| Formula | Space group | System | Method | Remark | Result |
|---|---|---|---|---|---|
| CHCHC adsorbed on Rh(111) already carrying 4.0 CH3C adsorbates per square nanometre | - | surface cell area 1.01 nm² | rev-vdW-DF2 | this method missed its lab check on clean surfaces | formation energy (against CH4(g) and H2(g)) 3.32 eV; change in adsorption energy from the clean surface (positive if weaker) 0.22 eV |
| adatom of H on the Se face on free-standing monolayer MoSSe (Janus 2H) | - | - | DFT-HSE06 | the same atoms are lower as another defect; not checked against measurements | binding energy of the free neutral atom to the sheet (positive if bound) 0.46 eV |
| pristine C54 TiSi2(001) | - | F atom (bonded to Ti of the surface) of reacted WF6 (split into F4W (on Si and Ti), F (on Si and Ti) and F (on Ti)), adsorbate coverage of 0.64 per nm² | r2SCAN ΔSCF on r2SCAN+rVV10 geometries | not checked against measurements; the thin slab distorts; the surface is metastable, as it has a lower form; other products may be lower | core-level F 1s binding-energy shift (relative to F bonded to W in gaseous WF6, after adding the adsorbate-free surface's work function) -5.96 eV; initial-state part of the F 1s shift (relative to F bonded to W in gaseous WF6, after adding the adsorbate-free surface's work function) -3.10 eV; final-state (screening) part of the F 1s shift (relative to F bonded to W in gaseous WF6, after adding the adsorbate-free surface's work function) -2.86 eV |
| gas-phase reaction Ta(CH3O)5 → Ta(CH3O)3(HCHO) + CH3OH | - | - | PBE0-D3(BJ) | - | magnitude of the transition state's imaginary frequency 1252 cm-1; C-H distance in the transition state (breaking bond) 1.48 Å; Ta-O distance in the transition state (breaking bond) 2.21 Å; O-H distance in the transition state (forming bond) 1.225 Å |
| gas-phase reaction HN(CH3)2 + Si(O)(OSiH3)2 → Si(OH)(OSiH3)2(N(CH3)2) | - | second reactant: a molecular model of a silanone, which is an Si=O; surface modeled: silica | r2SCAN-D4//ωB97X-D3(BJ) | not checked against measurements | reaction enthalpy at 298 K -254.8 kJ/mol |
| slab model of the orthorhombic Pca21 ZrO2 (100) surface (free-standing, 6 cation layers) | - | polar axis along c, 2 HF adsorbed on each surface per 26 Å² cell | HSE06 on r2SCAN+rVV10 geometries | not checked against measurements | surface energy (mean of both faces, relative to the crystal and free HF at 0 K) -0.80 J/m2; energy relative to the bulk monoclinic (P21/c) phase and free HF at 0 K -150.6 meV per cation; energy of the crystal that it was cut from relative to the bulk monoclinic (P21/c) phase 62.7 meV per cation; energy change from the bare film (per HF taken up, negative if favorable) -1.743 eV |
| [Si(C6H5O)(OH)3] in water | - | tetrahedral, singlet, ligand bound by 1 phenolic O; ligand, in any protonation state: phenolate | B3LYP-D4/C-PCM with no outer waters | - | O-H bond length of the most positive H 0.969 Å; zero-point energy 361.5 kJ/mol; coordination number of Si 4 |
| A7 P | R-3m | - | RPBE | without dispersion, so weakly bound layers or chains may lie too far apart | lattice constant a (hexagonal axes) 3.496 Å; lattice constant c (hexagonal axes) 9.516 Å |